Crystal & Space group & System & Method & Remark & Result \\
\hline
amorphous InGaZnO4 (a-InGaZnO4) & - & O atom (bonded to 2 In, 1 Ga and 1 Zn; 2.64 Å from the defect) at interstitial H (charge -1; as H on metal; nearest metals In at 1.8 Å, In at 1.8 Å, Ga at 2.7 Å, Ga at 3.1 Å and In at 3.2 Å) & r2SCAN meta-GGA & such values missed their lab check; a learned potential made the glass; usually not the lowest form at this charge; the sign means little, as η is near 1 & ¹⁷O NMR quadrupolar coupling parameter C_Q -1.32 MHz; η (EFG) 0.93 \\
B1 NbC & - & r2SCAN structure & LAK & - & ⟨vF⟩ 8.73 ×10⁵ m/s \\
bare Si(100) in the p(2×2) buckled-dimer reconstruction & - & O atom (bonded to C, and to Si of the surface) of intact adsorbed CF3COOH, coverage 0.85 per nm² & r²SCAN ΔSCF on r²SCAN+rVV10 geometries & not checked against measurements; at best metastable, as a reacted form is lower & EB(O 1s) − EB(O 1s, O bonded to C in CF3COOH gas) -2.90 eV; initial-state O 1s chemical shift referenced to C-bonded O in the free CF3COOH molecule 0.01 eV; final-state contribution to the O 1s core-level shift relative to O bonded to C in gas-phase CF3COOH -2.91 eV \\
SbH2⁺ + NH2 + 2e⁻ channel in electron ionization of gas-phase SbH2(NH2) & - & - & r²SCAN-D4//ωB97X-D3(BJ) & not checked against measurements & 0 K thermochemical limit for the reaction 11.24 eV \\
GaN (P63mc) with Mg on 6.25% of the Ga sites (2.7×10²¹ cm⁻³) & - & periodic array of neutral dopants, at the undoped r2SCAN lattice, no spin-orbit coupling & HSE06 on r²SCAN geometries & this method missed its lab check & shift of the absorption onset to higher energy on adding as many holes to the rigid bands of the undoped host 0.499 eV; hole optical mass from rigid-band filling of the pure host to the same carrier concentration 1.36 m_e; unscreened plasma energy Ep for an equal density of holes in the frozen band structure of the undoped crystal 1.67 eV \\
quartz (SiO2) & P3221 & osmium substituting for silicon (Os(Si)), charge +1, spin 1/2, about C2 symmetry, nucleus: O with 1 Si at 1.67 Å and 1 Os at 1.80 Å, 1.8 Å from the atom with the most spin, mean of 2 alike & PBEsol on HSE06 geometries & - & a_iso(¹⁷O) -0.43 MHz; ¹⁷O anisotropic HFCC A_aniso (A∥ = A_iso + 2A_aniso) -14.0 MHz; oxygen-17 quadrupole coupling constant (QCC) -4.83 MHz; local spin population from Voronoi analysis 0.084 electrons \\
the reaction MoF6* → MoF5* + F* on Mo(110) precovered with 5.3 H per nm² & - & 1.12 nm² cell & rev-vdW-DF2 & this method missed its lab check on clean surfaces' barriers; DFT didn't follow the whole path; the saddle is mainly another motion than the bond's breaking; the clean surface's value is doubtful; further bonds break past the saddle; it binds differently on the clean surface & ETS(covered) − ETS(clean), both relative to the gas phase -0.21 eV \\
elementary step cyclo-C6* → open-chain C6* over Al-terminated RuAl(100) & - & chain-C6: a chain of bare carbon atoms, ring-C6: a ring of bare carbon atoms & optB88-vdW//rev-vdW-DF2 & the same calculation in rev-vdW-DF2 missed its lab check & activation energy from the adsorbed reactant 0.23 eV \\
substitutional Sn on one Si site 0.5 Å below the Si-terminated (112) surface of tetragonal MoSi2 & - & - & rev-vdW-DF2 & - & vertical offset of Sn above the highest atoms of the clean substrate 0.05 Å; off-site relaxation distance of tin 0.52 Å; Sn–Si NN distance 2.82 Å; Sn–Mo NN distance 2.86 Å; Bader charge on Sn 0.14 e; maximum host-atom displacement Δr_max 0.48 Å \\
amorphous TiO2 with 4.1 OH/nm² & - & tetrakis(dimethylamido)hafnium adsorbed, 1.46 nm² cell & optB88-vdW//r²SCAN+rVV10 & not checked against measurements; one patch of a glass that a learned potential made & molecular E_ads, negative for exothermic adsorption -2.36 eV \\
bond scission in a free ZrCl3(NH2) molecule to form ZrCl3 and NH2 & - & - & ωB97M-V//ωB97X-D3(BJ) & not checked against measurements & D_0 4.23 eV \\
amorphous In-Ga-Zn oxide (In:Ga:Zn = 2:1:1) & - & Zn atom (bonded to 4 O; 3.43 Å from the defect) at an O vacancy (charge +2; the missing O was bonded to 3 In and 1 Zn; nearest metals In at 2.2 Å, In at 2.6 Å, Zn at 2.7 Å, In at 2.7 Å and In at 3.3 Å) & LAK on r²SCAN geometries & such values missed their lab check; a learned potential made the glass; includes a lasting rearrangement of the glass & electric quadrupole interaction constant C_Q(⁶⁷Zn) 10.7 MHz \\